Q: What does r2SCAN+rVV10 give for KGaCl3 (space group P21/c)?
A: The electron density-of-states effective mass is 4.4 mₑ, the conduction band effective density of states N$_{c}$ at 300 K is 2.3e+20 cm^-3, the splitting between the lowest and second-lowest conduction bands is 0.00 eV, the m$_{h}$* is 10 mₑ, the hole DOS effective mass is 8.4 mₑ and the effective density of states for holes at T = 300 K is 6.1e+20 cm^-3.

Q: What does r2SCAN+U give for BaFe$_{2}$P$_{2}$O$_{8}$ (space group P3$_{1}$21)?
A: The electron density-of-states effective mass is 0.86 mₑ, the conduction band effective density of states N$_{c}$ at 300 K is 2e+19 cm^-3, the gap to the next-higher conduction band in the same spin channel is 0.05 eV, the hole DOS effective mass is 33 mₑ, the effective density of states for holes at T = 300 K is 4.8e+21 cm^-3 and the spacing between the uppermost valence band and the next one of like spin is 0.00 eV.

Q: What does r²SCAN give for Mo$_{5}$Tl$_{4}$O$_{17}$ (space group P$\bar{1}$)?
A: The electron density-of-states effective mass is 8.7 mₑ, the conduction band effective density of states N$_{c}$ at 300 K is 6.5e+20 cm^-3, the splitting between the lowest and second-lowest conduction bands is 0.02 eV, the m$_{h}$* is 3.4 mₑ, the hole DOS effective mass is 3.7 mₑ and the effective density of states for holes at T = 300 K is 1.8e+20 cm^-3.

Task: estimate the r2SCAN+rVV10 result for HfCu$_{2}$Ba$_{2}$Se$_{5}$ (space group C2/m).
Answer: electron density-of-states effective mass 0.63 mₑ, conduction band effective density of states N$_{c}$ at 300 K 1.2e+19 cm^-3, splitting between the lowest and second-lowest conduction bands 1.39 eV, m$_{h}$* 0.64 mₑ, hole DOS effective mass 0.70 mₑ and effective density of states for holes at T = 300 K 1.5e+19 cm^-3

Task: estimate the r²SCAN result for Dy$_{2}$O$_{2}$CN$_{2}$ (space group P$\bar{3}$m1).
Answer: electron density-of-states effective mass 0.75 mₑ, conduction band effective density of states N$_{c}$ at 300 K 1.6e+19 cm^-3, splitting between the lowest and second-lowest conduction bands 1.18 eV, m$_{h}$* 2.9 mₑ, hole DOS effective mass 7.7 mₑ and effective density of states for holes at T = 300 K 5.3e+20 cm^-3

Q: What does r2SCAN+rVV10 give for C7H6N2S (space group P21/m)?
A: The electron density-of-states effective mass is 11 mₑ, the conduction band effective density of states N$_{c}$ at 300 K is 8.6e+20 cm^-3, the splitting between the lowest and second-lowest conduction bands is 0.00 eV, the m$_{h}$* is 5.3 mₑ, the hole DOS effective mass is 8.8 mₑ and the effective density of states for holes at T = 300 K is 6.6e+20 cm^-3.

Task: estimate the r2SCAN+rVV10 result for C$_{18}$H$_{12}$N$_{2}$O$_{2}$ (space group P$\bar{1}$).
Answer: electron density-of-states effective mass 5.9 mₑ, conduction band effective density of states N$_{c}$ at 300 K 3.6e+20 cm^-3, splitting between the lowest and second-lowest conduction bands 1.30 eV, m$_{h}$* 3.5 mₑ, hole DOS effective mass 3.5 mₑ and effective density of states for holes at T = 300 K 1.6e+20 cm^-3

Q: What does r²SCAN give for NdBN2 (space group R-3c)?
A: The electron density-of-states effective mass is 1.1 mₑ, the conduction band effective density of states N$_{c}$ at 300 K is 3.1e+19 cm^-3, the splitting between the lowest and second-lowest conduction bands is 0.00 eV, the m$_{h}$* is 1.3 mₑ, the hole DOS effective mass is 3.6 mₑ and the effective density of states for holes at T = 300 K is 1.7e+20 cm^-3.

Q: What does r2SCAN+rVV10 give for BaGeS2 (space group Pmc21)?
A: The electron density-of-states effective mass is 0.53 mₑ, the conduction band effective density of states N$_{c}$ at 300 K is 9.6e+18 cm^-3, the splitting between the lowest and second-lowest conduction bands is 0.38 eV, the m$_{h}$* is 0.70 mₑ, the hole DOS effective mass is 1.3 mₑ and the effective density of states for holes at T = 300 K is 3.8e+19 cm^-3.

Q: What does r2SCAN+U give for MnF$_{3}$ (space group Pbam)?
A: The electron density-of-states effective mass is 0.74 mₑ, the conduction band effective density of states N$_{c}$ at 300 K is 1.6e+19 cm^-3, the gap to the next-higher conduction band in the same spin channel is 1.74 eV, the energy offset to the CBM of the other spin channel is 3.17 eV, the m$_{h}$* is 1.9 mₑ and the hole DOS effective mass is 3.8 mₑ.

Task: estimate the r²SCAN result for Cr$_{2}$TlK$_{3}$O$_{8}$ (space group P$\bar{3}$m1).
Answer: electron density-of-states effective mass 5.9 mₑ, conduction band effective density of states N$_{c}$ at 300 K 3.6e+20 cm^-3, splitting between the lowest and second-lowest conduction bands 0.01 eV, m$_{h}$* 4.5 mₑ, hole DOS effective mass 7.3 mₑ and effective density of states for holes at T = 300 K 4.9e+20 cm^-3

Q: What does r2SCAN+U give for NiZnFrF$_{6}$ (space group Imma)?
A: The electron density-of-states effective mass is 10 mₑ, the conduction band effective density of states N$_{c}$ at 300 K is 8.1e+20 cm^-3, the gap to the next-higher conduction band in the same spin channel is 0.00 eV, the m$_{h}$* is 5.4 mₑ, the hole DOS effective mass is 6.4 mₑ and the effective density of states for holes at T = 300 K is 4e+20 cm^-3.

Task: estimate the r²SCAN result for Ti2Ni2GaSb (space group I-42d).
Answer: electron density-of-states effective mass 1.6 mₑ, conduction band effective density of states N$_{c}$ at 300 K 5.3e+19 cm^-3, splitting between the lowest and second-lowest conduction bands 0.00 eV, m$_{h}$* 1.5 mₑ, hole DOS effective mass 5.8 mₑ and effective density of states for holes at T = 300 K 3.5e+20 cm^-3

Task: estimate the r2SCAN+rVV10 result for monoclinic NaCa2SbCl8 (space group P2/m).
Answer: electron density-of-states effective mass 3.6 mₑ, conduction band effective density of states N$_{c}$ at 300 K 1.7e+20 cm^-3, splitting between the lowest and second-lowest conduction bands 0.34 eV, m$_{h}$* 1.6 mₑ, hole DOS effective mass 1.8 mₑ and effective density of states for holes at T = 300 K 6.2e+19 cm^-3

Task: estimate the r²SCAN result for BaBe8As6 (space group R-3).
Answer: electron density-of-states effective mass 1.5 mₑ, conduction band effective density of states N$_{c}$ at 300 K 4.7e+19 cm^-3, splitting between the lowest and second-lowest conduction bands 1.10 eV, m$_{h}$* 0.41 mₑ, hole DOS effective mass 1.2 mₑ and effective density of states for holes at T = 300 K 3.4e+19 cm^-3

Task: estimate the r²SCAN result for BaCa$_{6}$O$_{17}$As$_{4}$ (space group R$\bar{3}$m).
Answer: electron density-of-states effective mass 0.49 mₑ, conduction band effective density of states N$_{c}$ at 300 K 8.6e+18 cm^-3, splitting between the lowest and second-lowest conduction bands 1.47 eV, m$_{h}$* 13 mₑ, hole DOS effective mass 25 mₑ and effective density of states for holes at T = 300 K 3.1e+21 cm^-3

Task: estimate the r²SCAN result for AcO$_{2}$H$_{2}$Br (space group P2$_{1}$/m).
Answer: electron density-of-states effective mass 0.34 mₑ, conduction band effective density of states N$_{c}$ at 300 K 4.9e+18 cm^-3, splitting between the lowest and second-lowest conduction bands 0.27 eV, m$_{h}$* 1.9 mₑ, hole DOS effective mass 2.4 mₑ and effective density of states for holes at T = 300 K 9.3e+19 cm^-3

Task: estimate the r²SCAN result for Cr$_{4}$Rb$_{2}$O$_{13}$ (space group P2$_{1}$/c).
Answer: electron density-of-states effective mass 12 mₑ, conduction band effective density of states N$_{c}$ at 300 K 1e+21 cm^-3, splitting between the lowest and second-lowest conduction bands 0.00 eV, hole DOS effective mass 14 mₑ, effective density of states for holes at T = 300 K 1.3e+21 cm^-3 and ΔE(VB1–VB2) 0.00 eV

Task: estimate the r2SCAN+rVV10 result for C$_{24}$H$_{32}$CuN$_{8}$O$_{4}$S$_{2}$ (space group P$\bar{1}$).
Answer: electron density-of-states effective mass 9.6 mₑ, conduction band effective density of states N$_{c}$ at 300 K 7.5e+20 cm^-3, gap to the next-higher conduction band in the same spin channel 1.33 eV, energy offset to the CBM of the other spin channel 1.34 eV, m$_{h}$* 11 mₑ and hole DOS effective mass 6.9 mₑ

Task: estimate the r2SCAN+rVV10 result for C14H16FN5O3 (space group P-1).
Answer: electron density-of-states effective mass 4.7 mₑ, conduction band effective density of states N$_{c}$ at 300 K 2.5e+20 cm^-3, splitting between the lowest and second-lowest conduction bands 0.42 eV, m$_{h}$* 8.4 mₑ, hole DOS effective mass 6.5 mₑ and effective density of states for holes at T = 300 K 4.1e+20 cm^-3

Task: estimate the r2SCAN+U result for CrGaMgO$_{4}$ (space group P4$_{1}$22).
Answer: electron density-of-states effective mass 0.61 mₑ, conduction band effective density of states N$_{c}$ at 300 K 1.2e+19 cm^-3, gap to the next-higher conduction band in the same spin channel 0.05 eV, m$_{h}$* 14 mₑ, hole DOS effective mass 22 mₑ and effective density of states for holes at T = 300 K 2.6e+21 cm^-3

Task: estimate the r2SCAN+U result for Mn$_{3}$Co$_{3}$Sb$_{2}$O$_{16}$ (space group P1).
Answer: electron density-of-states effective mass 16 mₑ, conduction band effective density of states N$_{c}$ at 300 K 1.7e+21 cm^-3, gap to the next-higher conduction band in the same spin channel 0.07 eV, m$_{h}$* 23 mₑ, hole DOS effective mass 13 mₑ and effective density of states for holes at T = 300 K 1.2e+21 cm^-3

Q: What does r²SCAN give for Ru$_{2}$PtO$_{6}$ (space group P$\bar{3}$m1)?
A: The electron density-of-states effective mass is 2.2 mₑ, the conduction band effective density of states N$_{c}$ at 300 K is 8.1e+19 cm^-3, the gap to the next-higher conduction band in the same spin channel is 0.09 eV, the m$_{h}$* is 2.3 mₑ, the hole DOS effective mass is 4.2 mₑ and the effective density of states for holes at T = 300 K is 2.1e+20 cm^-3.

Q: What does r2SCAN+rVV10 give for ScBi$_{2}$Na$_{3}$Te$_{6}$ (space group C2/m)?
A: The electron density-of-states effective mass is 3.1 mₑ, the conduction band effective density of states N$_{c}$ at 300 K is 1.3e+20 cm^-3, the splitting between the lowest and second-lowest conduction bands is 0.07 eV, the m$_{h}$* is 0.43 mₑ, the hole DOS effective mass is 0.81 mₑ and the effective density of states for holes at T = 300 K is 1.8e+19 cm^-3.